| Crystal | Space group | Case | experimental value | Theory | Remark | Result |
|---|---|---|---|---|---|---|
| 27R-SiC | R3m | +1.2% biaxial strain in the (0001) plane | unstrained SiC (27R, R3m): a = 3.08, c = 68 Å, density = 3.21 g/cm³ | PBEsol | - | a-axis length 3.117 Å; length of lattice vector c 67.87 Å; ρ 3.148 g/cc; average distance from each atom to its closest neighbor 1.895 Å; shortest C–neighbor distance in the first coordination shell 1.892 Å; distance from carbon to the furthest atom in its first coordination sphere 1.904 Å |
| CuH4GaO4 | P2/m | - | - | MACE-MPA-0 (machine-learned potential) | doubtful: it includes the strain energy of another functional's geometry | E_form -1.11 eV/atom |
| TiTa5Al2C4 | P3m1 | -2.4% uniaxial strain along [11-20], other dimensions held | - | PBE | - | density of electronic states g(E) within roughly 0.4 eV on either side of the Fermi level 0.271 states/eV per atom |
| KBiTi2O6 | P4/mmm | - | K0.5Bi0.5TiO3 (alloy, P4mm): optical gap = 3.01 eV (ceramic, direct, UV-visible) | HSEsol | - | theoretical energy band gap 3.30 eV |
| CuAu-ordered Ga2PAs | - | - | - | GFN1-xTB (tight binding) | - | mean atomic volume 23.2 Å³/atom |
| RuCoVSi6 | P3m1 | - | - | PET-OMat-S (machine-learned potential) | - | bulk modulus K 143 GPa |
| HfSnS2Se2 | - | 2D slab, -1.6% biaxial strain in its plane | - | vdW-DF-C09 | - | density of electronic states g(E) within roughly 0.2 eV on either side of the Fermi level 0.182 states/eV per atom; E_strained − E_unstrained 5.498 meV/atom; mean in-plane 2D stress (positive = tensile) -1.428 N/m |
| SrAgSeH | P4/nmm | - | - | PBE | - | bulk modulus K 44 GPa |
| SnSiO4 | F-43m | - | - | PBE | - | conduction-band effective mass 0.46 m_e |
| magnesium metasilicate | Imm2 | - | MgSiO3 (enstatite, Pbca): band gap = 8.8 eV (300 K, normal-incidence specular reflectance) | r²SCAN | - | theoretical energy band gap 5.56 eV |
| HfMoN2 | P-3m1 | -1% biaxial strain in the (10-10) plane | - | PBE | - | density of electronic states g(E) within roughly 0.2 eV on either side of the Fermi level 0.293 states/eV per atom; E_strained − E_unstrained 4.515 meV/atom; avg. in-plane stress (+ = tension) -6.539 GPa |
| InGaS2 | - | 2D slab | - | LDA | doubtful | ionisation energy 6.40 eV |